r2SCAN+rVV10 gives NH4LiPO3F (P2_1/c, #14) a me* of 0.53 m₀.
r2SCAN+rVV10 gives NbVSe5 (niobium vanadium selenide) (P2_1/m, #11) an electric field gradient Vzz at Nb of -2.39 ×10²¹ V/m², an electric field gradient asymmetry η at the niobium nucleus of 0.79, a magnitude of e²qQ/h at the Nb site of 18.5 MHz, a highest NQR transition frequency for Nb of 2.92 MHz, an electric field gradient Vzz at V of -0.95 ×10²¹ V/m² and an electric field gradient asymmetry η at the vanadium nucleus of 0.89.